First-principles data

Li2NbTaO6 [R3] | DFT (PBE) | volume: 11 Å3/atom
WTaS4, 2D sheet, both in-plane lattice constants changed by +3.6% | DFT (PBE) | wavenumber of the lowest-lying optical phonon at the Brillouin zone centre (negative if imaginary): 106.6 cm⁻¹
yttrium titanium oxysulfide [I4/mmm], at a pressure of 12 GPa | DFT (PBEsol) (remark: doubtful) | εs: 23
Ge3SSeTe [P3m1], (11-20)-plane biaxial strain: -2.25% | DFT (PBE) | lattice parameter a: 3.953 angstrom | unit-cell edge length c: 10.19 angstrom | theoretical density: 5.411 g/cc | mean nearest-neighbour (NN) spacing: 2.661 angstrom | shortest Se–neighbor distance in the first coordination shell: 2.653 angstrom | strain along the (11-20) plane normal: 1.064 %
Rb3Ni2O4 [Cc] | DFT (r2SCAN) | calculated E_CBM − E_VBM over the mesh k-points only (may exceed the true Eg, taken as 0 if below 0.1 eV): 0.77 eV
ordered Ga0.75Al0.25N [P-43m], (110)-plane biaxial strain: +3% | PET-OMat-S (machine-learned potential) | strain energy: 24.32 meV atom⁻¹ | mean biaxial stress (tension positive): 10.83 GPa
ordered K0.5Na0.5ZnF3 [Fm-3m], at a pressure of 6 GPa | DFT (PBE) | volume: 13 Å3/atom
H2CdO2, 2D sheet | DFT (r2SCAN) | electron affinity: 1.8 eV
Mg2Pt [Fm-3m] | optB88-vdW | DOS near EF (about ±0.2 eV): 0.290 states/eV per atom | average electron speed at the Fermi level: 9.712 10⁵ m/s
YGa4N5 [C2/m] | DFT (PBEsol) | volume: 10 Å3/atom
dicalcium nitride hydride [P-3m1], sheared by +1.5% between the [11-20] and [1-100] axes | HSE06@PBE | calculated direct band gap: 2.849 eV
Sn4AuPdSb4 [C222] | DFT (PBEsol) | lattice parameter a: 6.433 angstrom | b-axis lattice constant: 11.79 angstrom | unit-cell edge length c: 6.518 angstrom | theoretical density: 8.502 g/cc | mean nearest-neighbour (NN) spacing: 2.818 angstrom | shortest Au–neighbor distance in the first coordination shell: 2.902 angstrom
Sr2HfPbO6 [C2/m] | MACE-MPA-0 (machine-learned potential) | volume: 15 Å3/atom
Mg2PBr [P3m1] | SCAN | heat of formation: -1.2 eV atom⁻¹
GePb3 [P-4m2], at a pressure of 3 GPa | PET-OMAD-S (machine-learned potential) | volume: 34 Å3/atom
MoSi4C5 [P3m1], +2.4% [11-20] uniaxial strain | PET-OMAD-S (machine-learned potential) | strain energy: 6.456 meV atom⁻¹ | σ_uniaxial (tensile > 0): 7.756 GPa